Q: What does GGA-PBEsol give for hexagonal GeNiZr (10-10) (P63mc) (7.1 Å film)?
A: The surface energy is 2.43 J/m².

Task: estimate the r²SCAN result for the (110) surface of Ag13In2 (P-1) (7.8 Å film).
Answer: surface energy 1.04 J/m²

Q: What does PET-MAD-S 1.6 (machine-learned potential) give for cubic F6SrTi (110) (Fm-3m) (9.1 Å film)?
A: The surface energy is 0.57 J/m².

Task: estimate the r²SCAN result for monoclinic GeMg2O8Sn2 (100) (C2/m) (15.0 Å film).
Answer: surface energy 0.85 J/m²